An In atom (bonded to 6 O; 3.90 Å from the defect) (the lower in shift of 2 such) at an O vacancy holding one H (charge -1; as H on metal; the missing O was bonded to 1 In, 1 Ga and 1 Zn; nearest metals In at 1.7 Å, Ga at 1.8 Å, Zn at 2.1 Å, Zn at 2.8 Å and Ga at 3.1 Å) in a-InGaZnO$_{4}$ obtained at a quenching rate of 3 K ps⁻¹ was studied in r2SCAN (remark: not checked against measurements; a learned potential made the glass; metals trap two of the electrons, and in HSE06 such forms are almost never as stable as charge +1; without the cell's charged background, about 0.2 eV higher per unit of positive charge; with the core hole its sign may differ), where its initial-state In 1s binding-energy shift (relative to its element's mean in the defect-free film) equals -0.48 eV and its initial-state In 1s binding-energy shift (relative to the same atom without the defect) equals -0.02 eV. An In atom (bonded to 5 O and 1 H; to 6 O without the defect; 1.86 Å from the defect) at interstitial H (charge -1; as H on metal; nearest metals In at 1.8 Å, In at 1.9 Å, In at 3.2 Å, In at 3.3 Å and In at 3.4 Å) in amorphous form of In$_{2}$O$_{3}$ was studied in r2SCAN (remark: not checked against measurements; a learned potential made the glass; usually not the lowest form at this charge; includes a lasting rearrangement of the glass; without the cell's charged background, about 0.2 eV higher per unit of positive charge; with the core hole its sign may differ), where its initial-state In 1s binding-energy shift (relative to its element's mean in the defect-free film) equals -0.17 eV and its initial-state In 1s binding-energy shift (relative to the same atom without the defect) equals -0.23 eV. Within r2SCAN, an In atom (bonded to 5 O; to 4 O without the defect; 2.70 Å from the defect) at interstitial H (charge -1; as a hydroxyl; nearest metals Zn at 2.4 Å, Zn at 2.4 Å, Zn at 2.5 Å, In at 2.7 Å and In at 3.0 Å) in a-In-Zn-O (cation ratio In:Zn = 1:1) (remark: not checked against measurements; a learned potential made the glass; it may ionize in a larger cell; metals trap two of the electrons, and in HSE06 such forms are almost never as stable as charge +1; without the cell's charged background, about 0.2 eV higher per unit of positive charge; with the core hole its sign may differ) is found to have an initial-state In 1s binding-energy shift (relative to its element's mean in the defect-free film) of -0.40 eV and an initial-state In 1s binding-energy shift (relative to the same atom without the defect) of -0.46 eV. Within r2SCAN, an In atom (with a share of the trapped electrons; neighbours O at 2.11, 2.17 and 2.30 Å; nearest metal In at 2.82 Å; 3.38 Å from the defect) at interstitial H (charge -1; as a hydroxyl; nearest metals Zn at 2.2 Å, In at 2.5 Å, In at 2.7 Å, Ga at 3.3 Å and Ga at 3.3 Å) in amorphous In-Ga-Zn oxide (In:Ga:Zn = 3:1:2) (remark: not checked against measurements; a learned potential made the glass; the structure isn't a minimum in HSE06; it may ionize in a larger cell; metals trap two of the electrons, and in HSE06 such forms are almost never as stable as charge +1; includes a lasting rearrangement of the glass; without the cell's charged background, about 0.2 eV higher per unit of positive charge; with the core hole its sign may differ) is found to have an initial-state In 1s binding-energy shift (relative to its element's mean in the defect-free film) of 0.72 eV and an initial-state In 1s binding-energy shift (relative to the same atom without the defect) of 0.64 eV. Within r2SCAN, an In atom (bonded to 6 O; 3.46 Å from the defect) at an O vacancy (charge 0; the missing O was bonded to 1 In and 2 Ga; nearest metals Ga at 1.6 Å, In at 1.7 Å, Ga at 2.4 Å, Zn at 2.6 Å and In at 3.4 Å) in amorphous 3:1:1 indium-gallium-zinc oxide (remark: not checked against measurements; a learned potential made the glass; with the core hole its sign may differ) is found to have an initial-state In 1s binding-energy shift (relative to its element's mean in the defect-free film) of -0.08 eV and an initial-state In 1s binding-energy shift (relative to the same atom without the defect) of -0.01 eV. An In atom (bonded to 4 O; 2.71 Å from the defect) at interstitial H (charge +1; as a hydroxyl; nearest metals Zn at 2.4 Å, In at 2.5 Å, Zn at 2.6 Å, In at 2.7 Å and Ga at 3.0 Å) in amorphous 4:2:3 indium-gallium-zinc oxide was studied in r2SCAN (remark: not checked against measurements; a learned potential made the glass; without the cell's charged background, about 0.2 eV higher per unit of positive charge; with the core hole its sign may differ), where its initial-state In 1s binding-energy shift (relative to its element's mean in the defect-free film) equals 0.25 eV and its initial-state In 1s binding-energy shift (relative to the same atom without the defect) equals 0.23 eV. An In atom (bonded to 5 O; 2.69 Å from the defect) at interstitial H (charge -1; as a hydroxyl; nearest metals In at 2.7 Å, In at 2.7 Å, In at 2.7 Å, Ga at 2.8 Å and In at 3.2 Å) in a-In-Ga-O (cation ratio In:Ga = 3:1) was studied in r2SCAN (remark: not checked against measurements; a learned potential made the glass; metals trap two of the electrons, and in HSE06 such forms are almost never as stable as charge +1; includes a lasting rearrangement of the glass; without the cell's charged background, about 0.2 eV higher per unit of positive charge; with the core hole its sign may differ), where its initial-state In 1s binding-energy shift (relative to its element's mean in the defect-free film) equals -0.07 eV and its initial-state In 1s binding-energy shift (relative to the same atom without the defect) equals 0.12 eV. An In atom (bonded to 5 O; 3.23 Å from the defect) at interstitial H (charge +1; as a hydroxyl; nearest metals Zn at 2.4 Å, Zn at 2.6 Å, Zn at 2.6 Å, In at 2.7 Å and Zn at 2.8 Å) in a-In-Zn-O (cation ratio In:Zn = 1:2) was studied in r2SCAN (remark: not checked against measurements; a learned potential made the glass; without the cell's charged background, about 0.2 eV higher per unit of positive charge; with the core hole its sign may differ), where its initial-state In 1s binding-energy shift (relative to its element's mean in the defect-free film) equals 0.20 eV and its initial-state In 1s binding-energy shift (relative to the same atom without the defect) equals -0.06 eV. An In atom (bonded to 5 O; 2.97 Å from the defect) at an O vacancy holding two H (charge 0; as two H on metals; the missing O was bonded to 4 In and 1 Zn; nearest metals Zn at 1.7 Å, In at 2.4 Å, In at 2.6 Å, In at 2.7 Å and In at 2.7 Å) in a-In-Zn-O (cation ratio In:Zn = 5:1) was studied in r2SCAN (remark: not checked against measurements; a learned potential made the glass; with the core hole its sign may differ), where its initial-state In 1s binding-energy shift (relative to its element's mean in the defect-free film) equals -0.02 eV and its initial-state In 1s binding-energy shift (relative to the same atom without the defect) equals 0.19 eV. An In atom (bonded to 6 O; to 5 O without the defect; 2.70 Å from the defect) at interstitial H (charge +1; as a hydroxyl; nearest metals In at 2.7 Å, Ga at 2.7 Å, In at 2.7 Å, Ga at 2.8 Å and In at 2.9 Å) in a-In-Ga-O (cation ratio In:Ga = 1:1) was studied in r2SCAN (remark: not checked against measurements; a learned potential made the glass; includes a lasting rearrangement of the glass; without the cell's charged background, about 0.2 eV higher per unit of positive charge; with the core hole its sign may differ), where its initial-state In 1s binding-energy shift (relative to its element's mean in the defect-free film) equals 0.10 eV and its initial-state In 1s binding-energy shift (relative to the same atom without the defect) equals 0.25 eV. Within r2SCAN, an In atom (bonded to 6 O; 3.22 Å from the defect) at interstitial H (charge -1; as a hydroxyl; nearest metals In at 2.6 Å, Ga at 2.6 Å, Ga at 2.8 Å, In at 2.8 Å and In at 3.1 Å) in amorphous 10:1:1 indium-gallium-zinc oxide (remark: not checked against measurements; a learned potential made the glass; it may ionize in a larger cell; metals trap two of the electrons, and in HSE06 such forms are almost never as stable as charge +1; includes a lasting rearrangement of the glass; without the cell's charged background, about 0.2 eV higher per unit of positive charge; with the core hole its sign may differ) is found to have an initial-state In 1s binding-energy shift (relative to its element's mean in the defect-free film) of 0.08 eV and an initial-state In 1s binding-energy shift (relative to the same atom without the defect) of 0.13 eV. An In atom (bonded to 4 O and 1 H; to 5 O without the defect; 2.31 Å from the defect) at an O vacancy holding one H (charge -1; as H on metal; the missing O was bonded to 2 In and 2 Zn; nearest metals Zn at 1.5 Å, Zn at 2.1 Å, In at 2.5 Å, In at 2.5 Å and In at 2.9 Å) in amorphous 2:1:1 indium-gallium-zinc oxide was studied in r2SCAN (remark: not checked against measurements; a learned potential made the glass; it may ionize in a larger cell; metals trap two of the electrons, and in HSE06 such forms are almost never as stable as charge +1; includes a lasting rearrangement of the glass; without the cell's charged background, about 0.2 eV higher per unit of positive charge; with the core hole its sign may differ), where its initial-state In 1s binding-energy shift (relative to its element's mean in the defect-free film) equals 0.37 eV and its initial-state In 1s binding-energy shift (relative to the same atom without the defect) equals 0.23 eV.